DFT results

Crystal	Space group	Case	Method	Remark	Result
2H-SSeW	-	sheared by +5.4% between the [0001] and [11-20] axes	PBE+D3(BJ)	-	mean nearest-neighbor separation 2.448 Å; d_min(Se–first shell) 2.527 Å; longest Se bond length in the first coordination shell 2.533 Å
CaS2Sn	R-3m	-	PBE	-	average electron effective mass 0.27 mₑ
Ge4S2SeTe	Pm	+1% biaxial strain parallel to (001)	GLLB-SC	-	average electron effective mass 0.28 mₑ
C4Mo3Nb3	P4mm	+1.6% biaxial strain parallel to (001)	PBEsol	-	cell volume per atom 12.3 A^3/atom
CdTe2Zn	R3m	-	PBE	-	G_Hill 16.77 GPa; Hill-averaged Young's modulus 43.89 GPa; C11 62.65 GPa; C12 26.05 GPa; C13 23.76 GPa
Fe7Mn	P2/m	+1% biaxial strain parallel to (001)	PBE	-	N(E) within ~0.2 eV of EF 0.923 states/eV per atom; DOS spin polarization near EF 44.11 %; max. atomic spin moment ms 2.353 μ_B; energy difference ΔE with respect to the unstrained lattice 2.217 meV/atom; direction-averaged in-plane stress σip (positive for tension) 3.322 GPa
As5Ga3In2	R3m	-	PBEsol	-	formation enthalpy -0.24 eV atom⁻¹
GeBrI	-	sheet, +1.5% biaxial strain in its plane	PBE	-	energy difference ΔE with respect to the unstrained lattice 2.153 meV/atom; avg. in-plane σ2D (tension > 0) 0.432 N/m
BiCl2CuSe	Cmcm	+2.4% biaxial strain parallel to (001), zero out-of-plane strain	PET-MAD-S 1.6+D3(BJ) (machine-learned potential)	-	energy difference ΔE with respect to the unstrained lattice 5.976 meV/atom; direction-averaged in-plane stress σip (positive for tension) 1.660 GPa
AlGaIn2Se6	R3	-	PBE	doubtful	N(E) within ~0.2 eV of EF 0.014 states/eV per atom
Al2C4Nb3Ti3	P-3m1	-3% biaxial strain parallel to (10-10)	PBE	-	calculated bandgap 0.00 eV
BaHf2O6Sr	P4/mmm	-0.5% uniaxial deformation along [001]	r2SCAN	-	lattice parameter a 4.138 Å; c-axis length 8.227 Å; D_calc 7.990 g/cm^3; mean nearest-neighbor separation 2.226 Å; d_min(Hf–first shell) 2.031 Å; longest Hf bond length in the first coordination shell 2.083 Å